DFT results

| Formula | Functional | Remark | log10 of the desorption rate constant in s⁻¹ at 200 °C | log10 of the desorption rate constant in s⁻¹ at 300 °C | log10 of the desorption rate constant in s⁻¹ at 400 °C |
|---|---|---|---|---|---|
| Al(C₂H₅)₂(CH₃O) adsorbed on Al-terminated D023-ZrAl₃(110) | detailed balance with unit sticking on r²SCAN+rVV10//rev-vdW-DF2 | the same calculation in rev-vdW-DF2 missed its lab check on binding energies; some starts fell apart, so it may be short-lived | -4.7 | -0.6 | 2.2 |
| AlClI2 adsorbed on Al-terminated NiAl(100) | detailed balance with unit sticking on r²SCAN+rVV10//rev-vdW-DF2 | the same calculation in rev-vdW-DF2 missed its lab check on binding energies; some starts fell apart, so it may be short-lived | -16.1 | -10.4 | -6.4 |